We ran RPBE at r²SCAN's lattice on the V_Y–N_O complex in cubic yttrium oxide (Ia-3) (q = 0, point group C1) and found that its bond length r(N–O) in the defect centre is 1.267 Å.